Si5GeSn4 [R3m], -0.5% biaxial strain in the (10-10) plane
functional: r2SCAN meta-GGA
density of states within about 0.2 eV of the Fermi level: 0.020 states/eV per atom
energy relative to the unstrained cell: 0.633 meV/atom
mean in-plane stress, positive in tension: -0.727 GPa

TaRhAl5 [P4/mmm], on the lattice of ZrRhAl5
functional: WC
density of states within about 0.2 eV of the Fermi level: 0.492 states/eV per atom

Y2WMoSi2C [Cm], +2% uniaxial strain along [001]
functional: HSE06 hybrid DFT
density of states within about 0.2 eV of the Fermi level: 0.150 states/eV per atom

Rh2Cu3Pt3 [C222]
functional: OFR2
density of states within about 0.2 eV of the Fermi level: 1.227 states/eV per atom

WTi2Si2C5 [R3m], at 5 GPa
functional: DFT (PBEsol)
density of states within about 0.2 eV of the Fermi level: 0.328 states/eV per atom

PdTeI2 [P21/m], +2.25% shear strain between [100] and [010]
functional: r2SCAN+D3(BJ)
remark: doubtful: this method may have relaxed the cell to another structure than the given one
density of states within about 0.2 eV of the Fermi level: 0.070 states/eV per atom

Sb2InSn [P4/mmm], -2% biaxial strain in the (001) plane
functional: DFT (PBEsol)
remark: doubtful: the k-mesh, or the interpolation on it, may be too coarse
density of states within about 0.2 eV of the Fermi level: 0.486 states/eV per atom
mean Fermi velocity: 9.071 10⁵ m/s

Pd3Si4 [R-3m], +1.2% biaxial strain in the (0001) plane
functional: HLE17
density of states within about 0.2 eV of the Fermi level: 0.365 states/eV per atom

RuAl3 [P63/mmc], -2% biaxial strain in the (11-20) plane
functional: vdW-DF3-opt2
density of states within about 0.2 eV of the Fermi level: 0.275 states/eV per atom

tetragonal dichromium boride, +1% biaxial strain in the (001) plane
functional: MS-PBEl
density of states within about 0.2 eV of the Fermi level: 0.746 states/eV per atom
energy relative to the unstrained cell: 3.035 meV/atom
mean in-plane stress, positive in tension: 5.355 GPa

1T-titanium(IV) telluride
functional: r2SCAN+D3(BJ)
density of states within about 0.2 eV of the Fermi level: 0.421 states/eV per atom
mean Fermi velocity: 4.041 10⁵ m/s
shear modulus (Hill average): 22.48 GPa
Young's modulus (Hill average): 54.97 GPa
elastic constant C11: 85.17 GPa
elastic constant C12: 19.99 GPa

zirconium(IV) telluride (ZrTe2) [R-3m]
functional: r2SCAN+D3(BJ)
density of states within about 0.2 eV of the Fermi level: 0.218 states/eV per atom
mean Fermi velocity: 4.319 10⁵ m/s
shear modulus (Hill average): 12.86 GPa
Young's modulus (Hill average): 32.94 GPa
elastic constant C11: 69.90 GPa
elastic constant C12: 14.68 GPa